Q: What does DFT (r2SCAN) give for Cs₂AgI (P4/mmm, tetragonal) (remark: without LO-TO splitting)?
A: The highest optical phonon frequency at Γ is 65 cm-1.

Task: estimate the DFT (PBEsol) result for PdNiF₆ (R3̄, rhombohedral) (applied [0001]–[112̄0] shear of +2.25%).
Answer: calculated energy gap 0.67 eV